Within r²SCAN on HSE06 geometries, F on O's site next to a vacancy of O in alpha-Al2O3 (space group R-3c) (charge 0, spin 1/2, about C1 symmetry, nucleus: O with 4 Al at 1.84 to 1.98 Å, 3.79 Å from the atom with the most spin) is found to have a quadrupolar coupling constant χ of oxygen-17 of 2.35 MHz and an atomic spin population (Voronoi partitioning) of 0.020 electrons. P on In's site in wurtzite InN (space group P63mc) (charge +2, no free-carrier scattering, 1e20 defects/cm³) was studied in PBEsol (partly with r²SCAN force constants) + T-matrix and Boltzmann transport (remark: the same calculation in r2SCAN missed its lab check on dopants that give free carriers; the defect's scattering is probably a little low; the host's gap nearly or wholly closes in this functional), where its κ_L (⊥ c, 300 K) equals 52.8 W m⁻¹ K⁻¹ and its κ_ph(300 K) along c equals 55.9 W m⁻¹ K⁻¹. Within PW6B95-D3(BJ)//ωB97X-D3(BJ), an intermediate of the gas-phase reaction Al(CH3CH(CH3)O)(CH3)2 + Si(OH)(OSiH3)3 → Al(CH3)2(OH) + Si(OSiH3)3(OCH(CH3)2) (singlet, with both the old and the new bonds; second reactant: a molecular model of a lone silanol; surface modeled: silica) (remark: not checked against measurements) is found to have a relative enthalpy at 298 K (vs. separated reactants) of -120.5 kJ/mol. hcp Zn was studied in TASK (remark: not checked against measurements), where its areal ballistic conductance for transport normal to the (0001) plane equals 0.823 ×10¹⁵ S/m², its areal ballistic conductance for transport normal to the (10-10) plane equals 0.692 ×10¹⁵ S/m², its areal ballistic conductance for transport normal to the (11-20) plane equals 0.738 ×10¹⁵ S/m², its areal ballistic conductance for transport normal to the (10-11) plane equals 0.749 ×10¹⁵ S/m² and its orientation-averaged ballistic conductance per unit area equals 0.777 ×10¹⁵ S/m². Within harmonic transition-state theory on optB88-vdW//rev-vdW-DF2, the reaction CH3CHCH* → CH3CHC* + H* on Al/Co-terminated CoAl(110) (remark: the same calculation in rev-vdW-DF2 missed its lab check on barriers) is found to have a log10(k_f/s⁻¹) at 200 °C of 10.9, a log10(k_f/s⁻¹) at 300 °C of 11.5, a log10(k_f/s⁻¹) at 400 °C of 11.8 and a log10 of the reverse reaction rate per site in s⁻¹ at unit coverages and 300 °C of 6.2. Within ωB97M-V/SMD//B3LYP-D4 with 12 explicit outer waters, the CH2N4 molecule in water (singlet, protonated at ring N; ligand, in any protonation state: tetrazolate) is found to have an average combined charge of the outer solvating waters in the intrinsic atomic orbital scheme of -0.08 e. Within PBEsol, the non-polar Pbcn phase of HfO2 with 3.12% of the cations replaced by Ba and 1.56% of the O sites vacant for charge compensation (clamped to the polar phase's (001) plane at -1% biaxial strain, in its own lowest orientation, one quasi-random Hf31BaO63 cell) (remark: not checked against measurements) is found to have a total energy difference with respect to the Pca2_1 ferroelectric film of 61.0 meV per formula unit. *CHCHCHC → *CHCHC + *CH on the Al-terminated (100) facet of RuAl was studied in optB88-vdW//rev-vdW-DF2 (remark: the same calculation in rev-vdW-DF2 missed its lab check), where its forward barrier E_a,fwd, referenced to the adsorbed reactant equals 1.39 eV. the reaction CuCl* + Al* → AlCl* + Cu* on Al-terminated θ-CuAl2(001) was studied in harmonic transition-state theory on rev-vdW-DF2 (remark: this method missed its lab check on barriers; the surface itself rearranges; the saddle is only one stage's, and another may be higher; DFT didn't follow the whole path), where its log10 of the reverse reaction rate per site in s⁻¹ at unit coverages and 300 °C equals 10.4. The reaction O-H* + Ru(EtCp)2 → O-Ru(EtCp)* + EtCpH (Ru(EtCp)2 = bis(ethylcyclopentadienyl)ruthenium) at a full inhibitor layer of 1,3-dimethylimidazol-2-ylidene (bound by IMe + H* → C5H9N2*; 0.7 per nm²) on model SiOCH: methylated a-SiO2, 2.8 Si-CH3 nm⁻², 1.4 OH nm⁻² (1.45 nm² cell, gas at 10 Pa) was studied in transition-state theory on HSE06-D3(BJ)//r²SCAN+rVV10 (remark: not checked against measurements; one patch of a glass that a learned potential made; the slab may have a lower form; with estimated vibrations), where its Arrhenius parameter E_a for the rate constant from the adsorbed state at 250 °C equals 2.44 eV, its log10 of the forward rate constant from the adsorbed state (s⁻¹) at 250 °C equals -10.3, its base-10 logarithm of the reverse rate coefficient in s⁻¹ at 250 °C equals 6.9, its Arrhenius desorption energy E_des of the gaseous product, T = 250 °C equals 1.27 eV, its base-10 logarithm of the product desorption rate constant in s⁻¹ at 250 °C equals 7.0 and its log10 of the reactive sticking probability at 250 °C equals -20.4. H_i near the interfaces of the Hf0.5Zr0.5O2/SiO2/Si(001) stack (6.5 Å into the Si from interface 1, the upper (001) face of Si against SiO2, bonded to 2 Si at charge +1, bonded to 1 Si at charge -1) was studied in r²SCAN (remark: one site in one model; a metastable level in HSE06; its depth differs with its charge; the same calculation in HSE06 missed its lab check), where its trap energy E_T − E_V for the +1/0 transition, referenced to the Si valence band equals 0.60 eV. the gas-phase reaction CH3CH2SH + SiCl(OSiH3)3 → HCl + Si(OSiH3)3(SCH2CH3) (second reactant: a molecular model of a chloride; surface modeled: silica) was studied in PW6B95-D3(BJ)//ωB97X-D3(BJ) (remark: not checked against measurements), where its enthalpy of reaction at 298 K equals 36.6 kJ/mol. Within r²SCAN+rVV10, Mo/Ir(2 ML)/Ru(0001) (single adatom, pseudomorphic film) (remark: not checked against measurements; the program warned about an electronic state; the added element's arrangement is assumed) is found to have a ΔE_hop, easy direction of 0.630 eV. Within RPBE ΔSCF on r²SCAN+rVV10 geometries, a surface Si atom (bonded to Si and 4 Ti, and to O and Mo of the adsorbate; 0.1 Å below the adsorbate-free surface's top heavy atom) beside intact adsorbed MoO2Cl2 on bare C54-TiSi2(001) (coverage 0.64 per nm²) (remark: its lab check passed, but had no case like this; the thin slab distorts; the surface is metastable, as it has a lower form; partly dissociated, with a bond stretched by over 18%; at best metastable, as a reacted form is lower) is found to have a Si 2p3/2 binding energy (referenced to the Fermi level, calibrated to one measured line) of 99.59 eV and an E_B(Si 2p3/2) − E_B(substrate Si 2p3/2) of 0.51 eV. the fourth intermediate in the aqueous cleavage of the Ge-O bond of Ge(OH)F2-OGe(OH)3 (a cluster model of GeO2) by H2O2 (keeping its O-O bond) (3 further explicit waters, etchant at 1 mol/L, associative path; at this point: adduct) was studied in ωB97M-V/SMD//B3LYP-D4, where its Wiberg index of the scissile Ge–O bond to the leaving group equals 0.34, its IAO charge on the central Ge atom equals 1.77 e and its IAO atomic charge on the departing O atom equals -0.79 e. the reaction SiHI2* → SiHI* + I* on Si-terminated TaSi2(10-12) was studied in r²SCAN+rVV10//rev-vdW-DF2 (remark: not checked against measurements; the surface itself rearranges), where its reaction energy relative to isolated adsorbed species, without coadsorbate interactions equals -0.91 eV.